First-principles data

Crystal & Symmetry & Theory & Volume [A^3/atom] \\
\hline
tetragonal Zn2NbTiZr8Sb4 & I-42m, #121 & r2SCAN+rVV10 & 20.4 \\
monoclinic Nb10O23 & C2/m, #12 & DFT (r2SCAN) & 13.8 \\